Calculations on TlBaSe2 in I-42m, No. 121 with r2SCAN+rVV10 yield a magnetic moment of 0.0 μB/atom. With r2SCAN+rVV10, we obtain for K3O(NO3) in R3m, No. 160 a magnetic moment of 0.0 μB/atom. Calculations on NaLuBr4 in P2/c, No. 13 with r2SCAN+rVV10 yield a magnetic moment of 0.0 μB/atom. Calculations on YIrTe in F-43m, No. 216 with r²SCAN yield a magnetic moment of 0.0 μB/atom. Calculations on MnFe(BO3)(CO3) in P2/c with r2SCAN+U yield a magnetic moment of 0.0 μB/atom. Calculations on Cs2HgSn in C2, No. 5 with r²SCAN yield a magnetic moment of 0.0 μB/atom. With r²SCAN, we obtain for AgHgVO4 in C2, No. 5 a magnetic moment of 0.0 μB/atom. Calculations on Sr2CoTcO6 in P-1, No. 2 with r2SCAN+U yield a magnetic moment of 0.0 μB/atom. Calculations on Pd9In in P4/m with PBE yield a magnetic moment of 0.0 μB/atom. Calculations on NdPtSb in P63mc with r²SCAN (remark: 4f moments left out) yield a magnetic moment of 0.0 μB/atom. Calculations on CsAl(CN2)2 in I4/mcm, No. 140 with r2SCAN+rVV10 yield a magnetic moment of 0.0 μB/atom. Calculations on CaNiGa2 in Cmcm, No. 63 with r²SCAN yield a magnetic moment of 0.0 μB/atom. Calculations on KEuPO4 in P21/m with r2SCAN+rVV10 (remark: the magnetic order is undecided) yield a magnetic moment of 1.0 μB/atom. Calculations on Na2CdSnTe4 in I-42m, No. 121 with r²SCAN yield a magnetic moment of 0.0 μB/atom. With r²SCAN, we obtain for ytterbium hexaboride (YbB6) in Pm-3m, No. 221 a magnetic moment of 0.0 μB/atom. Calculations on Cs3Fe3O4F4 in P-4, No. 81 with r2SCAN+rVV10 (remark: the magnetic order is undecided) yield a magnetic moment of 0.4 μB/atom. With r²SCAN, we obtain for Cs2AuInBr6 in Fm-3m, No. 225 a magnetic moment of 0.0 μB/atom. Calculations on ZrTi2B2C in Cmmm, No. 65 with r²SCAN yield a magnetic moment of 0.0 μB/atom. Calculations on KTi(SO4)2·H2O in P21/m, No. 11 with r2SCAN+U (remark: the magnetic order is undecided) yield a magnetic moment of 0.0 μB/atom. Calculations on ZrMn2FePt4 in P4/mmm, No. 123 with r²SCAN yield a magnetic moment of 0.4 μB/atom. With r2SCAN+rVV10, we obtain for TlBiCu2O4 in Imm2, No. 44 a magnetic moment of 0.0 μB/atom. With r2SCAN+rVV10, we obtain for La3WN5 in I4/mcm, No. 140 a magnetic moment of 0.0 μB/atom. Calculations on SrLaNI2 in Ima2 with r2SCAN+rVV10 yield a magnetic moment of 0.0 μB/atom. Calculations on V3FeB2 in Pmm2, No. 25 with r²SCAN yield a magnetic moment of 0.2 μB/atom.